Task: estimate the HSE result for Lu₄O₉Sr₃ (R32, No. 155).
Answer: calculated band gap 4.71 eV

Q: What does r²SCAN give for Al₄O₈Ti (C2/m, No. 12)?
A: The calculated band gap is 2.91 eV.

Task: estimate the HSE result for Ho2O2(CN2) (P-3m1) (remark: 4f levels left out).
Answer: calculated band gap 5.23 eV

Q: What does an optimally tuned hybrid with spin-orbit coupling give for RbMgSbO₄·6H₂O (Pmn2₁, No. 31)?
A: The calculated band gap is 7.14 eV.